Simulation summary

[ωB97M-V/C-PCM//B3LYP-D4] neutral Zn–Te bond hydrolysis in Zn(OH)(H2O)2–TeH (ZnTe cluster model) in water, microsolvated by 3 additional waters, hydrolysis in pure water (remark: this method missed its lab check; the change with temperature is unreliable; the vibrations don't confirm a saddle; the metal has fewer neighbors than in many solids, so may react far more easily than its film; the metal may hold too few waters; ωB97M-V's barriers on metals are below measured ones): per-bond log10 TST rate (rate in s⁻¹) in water alone at T = 80 °C = 4.5, per-bond log10 TST rate (rate in s⁻¹) in water alone at T = 160 °C = 5.1
[r2SCAN+rVV10] amorphous GeSe, reaction Ge-Ge + CH3OH → Ge-OCH3 + H-Ge of one molecule with one Ge-Ge bond, lowest found in a search over such bonds (remark: this method missed its lab check on reaction energies; a learned potential made the glass): ΔEr with respect to the isolated gas molecule and the empty glass host (exothermic if < 0) = 0.59 eV
[HSE06-D3(BJ)//r2SCAN+rVV10 with a CCSD(T) cluster correction] α-cristobalite SiO2(101) slab with 4.9 single Si–OH groups per square nanometer of surface, reaction O-Sn(tBu)(NMe2)2* + H2O → O-Sn(tBu)(NMe2)(OH)* + HNMe2 (co-reactant's ligand exchange; following O-H* + Sn(tBu)(NMe2)3 → O-Sn(tBu)(NMe2)2* + HNMe2; the grafted Sn is bonded to one O of the surface), lateral cell size 1.63 nm² (remark: not checked against measurements): E_ads before reaction (negative = bound) = -0.67 eV, overall reaction energy ΔE (isolated reactants → isolated products) = 0.00 eV, energy of the adsorbed products relative to the separated reactants, prior to desorption = -0.58 eV, energy change on desorption of the product molecule (adsorbed → gas) = 0.58 eV
[TASK on r2SCAN geometries] 4H-SiC (P63mc) with O on 2.78% of the Si sites (1.3×10²¹ cm⁻³), periodic array of neutral dopants, site beside 4 C (hexagonal), at the undoped r2SCAN lattice, site symmetry m, no spin-orbit coupling (remark: not checked against measurements; another form is close in energy, and other methods may prefer it; one dopant per cell can't show mixed charge states): number of free charge carriers in the host bands per impurity atom = 0.00
[RPBE//r2SCAN+rVV10] hydroxylated monoclinic ZrO2(-111), with 2.3 terminal OH, 2.3 bridging OH and 2.3 H2O per nm², etch step *Zr + *OH + HF(g) + NH3(g) → *Zr-F + H2O(g) + NH3(g) (HF turning OH into H2O, with NH3 as the proton's relay), 1.33 nm² cell (remark: not checked against measurements): co-adsorption energy of the two reactant molecules (negative if bound) = -1.08 eV, overall reaction energy (isolated reactants to isolated products) = -0.37 eV, overall reaction energy at the best site identified (reactants and products both separated) = -0.57 eV
[r2SCAN with a full core hole] a-InZnO (In:Zn = 1:5), O atom (neighbours Zn at 1.91 Å (which has 4 O), Zn at 1.99 Å (5 O), In at 2.16 Å (6 O), In at 2.28 Å (5 O)), quenched sample no. 5, free of defects, convolved with a 1 eV broadening function, energies calibrated on the observed peak of ZnO (remark: not checked against measurements; a learned potential made the glass): X-ray absorption cross-section σ at O K-edge peak 1 of 3 = 1.04 Mb, O K-edge XAS intensity at the top of peak 2 of 3 (as a cross section) = 0.65 Mb, O K-edge XANES intensity at the top of peak 3 of 3 (as a cross section) = 0.49 Mb
[rev-vdW-DF2] Ir(111) (clean), band of the C-C stretch of CH bonded to two C and Ir (mixed with the skeletal bend at Ir bonded to two C and 9 Ir; the 3rd highest in wavenumber of 3 such; one mode per cell) at the reacting site after the step RuCp2 → Ru(C5H5)* + C5H5*, A_cell = 1.0 nm² (remark: the product may have lower forms): average bond length for the stretching mode = 1.481 Å
[DD-PBE0 on HSE06 geometries] 3C-carborundum (space group F-43m), Ni-on-Si substitution, 3C polytype, charge +1, spin 1/2, about C3v symmetry, nucleus: C with 3 Si at 1.88 Å and 1 Ni at 1.93 Å, 1.93 Å from the atom with the most spin: isotropic ¹³C hyperfine coupling constant = 57.3 MHz, dipolar ¹³C hyperfine coupling constant T (A∥ = a_iso + 2T) = 27.0 MHz, spin-up minus spin-down electron count in the atom's Voronoi cell = 0.272 electrons